Calculated properties

Compound & Symmetry & Functional & Electron density-of-states effective mass (HSE06) [mₑ] \\
\hline
CaIn2O4 & Fd-3m & HSE06 with spin-orbit coupling where it matters, at 300 K & 0.32 \\